crystal & symmetry & case & method & result \\
\hline
SnLiAs & R-3m, no. 166 & - & SOGGA & lowest optical phonon frequency at Γ (imaginary shown as negative) 65.52 1/cm \\
wurtzite-kesterite ZnCu2SiS4 & - & +2.4% biaxial strain in the (100) plane, other dimensions held & r2SCAN meta-GGA & mean distance to the closest neighbouring atom 2.227 angstrom; minimum first-shell distance around Cu 2.315 angstrom; longest Cu bond length in the first coordination shell 2.391 angstrom \\